First-principles data

formula; system; theory; remark; ΔBE (Ru 3d, Fermi-referenced solid minus vacuum-referenced RuO4 gas) [eV]; Ru 3d core-level shift (CLS) referenced to the mean binding energy within the electrode in the absence of the defect [eV]
amorphous SiO2 film with Ru(0001) top and bottom electrodes and 1.1 × 10¹⁴ cm⁻² of extra oxygen; "Ru atom (bonded to 11 Ru at 2.64 to 2.73 Å and 1 Al at 2.77 Å; bonded to the added Al; 2.0 Å into the electrode from the electrode's outer plane) at Al on Ru's site (in the electrode's outer plane) in a stack"; LAK ΔSCF on r2SCAN geometries; "atoms' shifts narrowly missed their lab check; one small model of the interface"; -15.38; -0.16